## trigonal Si5Sn in No. 156
GGA-PBEsol results
volume: 22.2 Å³/atom

## cubic RuV7 in No. 229
GGA-PBEsol results
volume: 12.9 Å³/atom

## trigonal VW2Si2C5 in No. 156
r2SCAN+SOC results
volume: 11.5 Å³/atom

## monoclinic BiTl2YS4 in No. 10
GGA-PBEsol results
volume: 25.7 Å³/atom

## rhombohedral LaBaNO in No. 160, +1% biaxial strain parallel to (10-10)
GGA-PBEsol results
volume: 19.5 Å³/atom

## V5Ru in Cmmm, +1.5% biaxial strain in the (100) plane
PET-OMAD-S (machine-learned potential) results
volume: 13.1 Å³/atom

## monoclinic GaAl2Zn6V3 in No. 12, -1.5% biaxial strain parallel to (001)
HSE results
volume: 13.6 Å³/atom

## rhombohedral GaIn4P3As2 in No. 160
GGA-PBEsol results
volume: 25.4 Å³/atom